| Formula | Symmetry | Case | Functional | Remark | Length increase ΔL perpendicular to the sheet [angstrom] |
|---|---|---|---|---|---|
| Al (aluminium) | Fm-3m, No. 225 | (111) cleavage with P replacing Al atoms at the fracture plane, P in the uncleaved crystal, P areal density 3.63 nm⁻², i.e. 1 per 4 primitive 2D cells, uncharged cell, interlayer spacing 2.30 Å at the cut | r2SCAN | estimated from the stress that remains | -0.03 |